Computed values

| Crystal | System | Method | Remark | Result |
|---|---|---|---|---|
| Ru (0001), bare | reaction PhCOOH → C7H5O2* + H* (by C-H scission; PhCOOH = benzoic acid), 10 Pa gas pressure, 1.01 nm² cell | transition-state theory on rev-vdW-DF2//r2SCAN+rVV10 | this method missed its lab check on sticking probabilities; assumes that the H is carried off; with estimated vibrations | log10 of the net turnover frequency in s⁻¹ at 150 °C, neglecting competing reactions 4.2; log10 of the net turnover frequency in s⁻¹ at 250 °C, neglecting competing reactions 4.3; log10 of the net turnover frequency in s⁻¹ at 350 °C, neglecting competing reactions 4.3; log10 of the net turnover frequency in s⁻¹ at 450 °C, neglecting competing reactions 4.2 |
| clean (100) surface of TiN | reaction [C2H3O2]* + Mo(PhEt)2 → [C2H3O2]Mo(PhEt)* + PhEt (Mo(PhEt)2 = bis(ethylbenzene)molybdenum) at a full inhibitor layer of acetic acid (bound by AcOH → C2H3O2* + ½ H2; 5.6 per nm²), less one molecule per cell,, 10 Pa gas pressure, 1.78 nm² cell | transition-state theory on optB88-vdW//r2SCAN+rVV10 | not checked against measurements; from a constrained structure, not a true saddle; with estimated vibrations | log10 of the net turnover frequency in s⁻¹ at 150 °C, neglecting competing reactions -26.1; log10 of the net turnover frequency in s⁻¹ at 250 °C, neglecting competing reactions -21.3; log10 of the net turnover frequency in s⁻¹ at 350 °C, neglecting competing reactions -18.1 |